Calculated properties

Calculations on Ge migration by the vacancy mechanism in WC (P-6m2) (on C's site, paired with a vacancy of C, rich limits set by the pure elements or spontaneous vacancies, ignoring other compounds) with r2SCAN (remark: this method missed its lab check; diffusion in real samples may be far faster) yield a W-rich activation energy for diffusion via equilibrium vacancies of 5.83 eV and a C-rich activation energy for diffusion via equilibrium vacancies of 6.30 eV.